Calculated properties

| Formula | Symmetry | System | Functional | Remark | Substitution energy E_sub [eV] |
|---|---|---|---|---|---|
| CuCrO2 | Cmcm, no. 63 | substitutional Pb on the Cu site (PbCu), on 1 of 8 sublattice sites | DFT (PBEsol) | - | 1.00 |
| IrPtNi4Al6 | P1, no. 1 | substitutional Ge on the Al site (GeAl) (site 4 of 6), on 1 of 18 sublattice sites | PET-OMAD-S (machine-learned potential) | - | 1.35 |
| Sc5ZrRh4 | P4/mmm, no. 123 | substitutional Y on the Sc site (YSc) (site 1 of 3), on 1 of 20 sublattice sites | PET-OMat-S (machine-learned potential) | - | 0.54 |
| Ba2AuSn3 | Fmmm, no. 69 | substitutional Pt on the Au site (PtAu), on 1 of 4 sublattice sites | r2SCAN meta-GGA | - | -0.26 |
| NaCl-type HfC | - | substitutional Br on the C site (BrC), on 1 of 16 sublattice sites | DFT (PBEsol) | - | 2.43 |
| CdZn4O5 | I-4m2 | Hg substituting for Zn (site 1 of 2), 1 in 20 | DFT-LDA | doubtful: it includes the strain energy of another functional's geometry | 2.76 |
| Pb4SnS3Se2 | Imm2, no. 44 | substitutional Bi on the Pb site (BiPb) (site 4 of 4), on 1 of 12 sublattice sites | r²SCAN+SOC | doubtful: it includes the strain energy of another functional's geometry | 0.91 |
| GaNbO4 | C2/m | S substituting for O (site 1 of 4), 1 in 24 | optB86b-vdW | doubtful: it includes the strain energy of another functional's geometry | 4.06 |
| B2 ScRu | Pm-3m, no. 221 | substitutional Zr on the Sc site (ZrSc), on 1 of 16 sublattice sites | r2SCAN meta-GGA | - | -0.65 |
| B20 RuSi | - | substitutional Re on the Ru site (ReRu), on 1 of 16 sublattice sites | DFT-LDA | doubtful: it includes the strain energy of another functional's geometry | 0.87 |
| K$_2$HfH$_6$ | P$\bar{6}$2m | Rb substituting for K, sublattice concentration 1/12 | PET-OMAD-S (machine-learned potential) | - | 0.18 |
| In2Ga6P7As | R3m, no. 160 | substitutional Hg on the Ga site (HgGa) (site 6 of 6), on 1 of 18 sublattice sites | MACE-MPA-0 (machine-learned potential) | - | 1.08 |